Computed values

Formula, Symmetry, Case, Theory, Remark, Result
BaAg2HfSe4, I222, "(100) surface, 10.0 Å film", r²SCAN, -, mean NN distance 2.654 Å; film thickness measured between the outermost atomic centers 10.34 Å; minimum nearest-neighbour distance 2.495 Å
La2Ir3RhGe4, P-4m2, "neutral H interstitial, 30-atom cell", r²SCAN, -, density of states within about 0.4 eV of the Fermi energy 0.499 states/eV per atom
tetragonal Co3Ni2Al5, No. 123, "(110) surface, 8.0 Å thick film", r²SCAN, -, workfunction 4.88 eV
ZrNb2CrC4, R3m, -, GGA-PBEsol, -, softest optical mode frequency at q = 0 (negative if unstable) 132.1 cm⁻¹
YIn6, -, "film, in (100) orientation,, ~10 Å thick, outermost In replaced by Zn", HSE, -, density of states within about 0.2 eV of the Fermi energy 0.564 states/eV per atom
orthorhombic Mo2SSe3, No. 25, -, r²SCAN+rVV10, -, calculated maximum gap around the Fermi energy 0.855 eV; calculated E_LUMO − E_HOMO 0.855 eV
Sr2Ga2Ge, C2/m, "neutral Kr interstitial, 30-atom cell", r²SCAN, -, density of states within about 0.4 eV of the Fermi energy 0.353 states/eV per atom
ScZnSn, Pnma, "(100) surface, 13.3 Å film", r²SCAN, -, density of states within about 0.2 eV of the Fermi energy 0.504 states/eV per atom
monoclinic Zr3Ti4NiSi8, No. 6, "neutral interstitial Ni, 32 atoms/cell", DFT-LDA, "doubtful: the average over energy may be far from the value at the Fermi level itself, and can even change the other way", density of states within about 0.4 eV of the Fermi energy 0.456 states/eV per atom
trigonal ZrPtSe2Te2, No. 156, "As incorporated on the Se sublattice (next to 3 Zr), site fraction 1/8", r²SCAN+D3(BJ), -, ΔE_sub 1.37 eV
monoclinic BaIn2P2, No. 12, -, r²SCAN, -, lattice parameter a 7.275 Å; b-axis length 4.201 Å; c lattice constant 9.514 Å; mass per unit volume 5.066 g/cm³; mean NN distance 2.771 Å; average distance d_avg from Ba to the 6 nearest atoms 3.219 Å
monoclinic ZrSe2I2, No. 12, "nanosheet, 4L", r²SCAN+D3(BJ), -, electron affinity 4.52 eV
orthorhombic SnSi3C, No. 44, "Ge incorporated on the C sublattice (next to 4 Sn), site fraction 1/10", r²SCAN, -, lattice parameter a 3.722 Å; b-axis length 3.781 Å; c lattice constant 26.68 Å; average of the 4 shortest interatomic distances from the doping site 2.551 Å; relative change in volume per atom 2.270 %
orthorhombic MgHg2SSe2, No. 36, "(010) surface, 10.9 Å thick film", r²SCAN, -, valence band maximum below the vacuum level 5.92 eV
orthorhombic Na2PtS2, No. 71, "(010) surface, 6.6 Å thick film", PET-OMat-S+D3(BJ) (machine-learned potential), -, E_surf 0.58 J/m2
monoclinic Zn4HfSnO8, No. 10, "N incorporated on the O sublattice (next to 2 Sn and 2 Zn), site fraction 1/16", RS-DDH, doubtful, calculated maximum gap around the Fermi energy 2.189 eV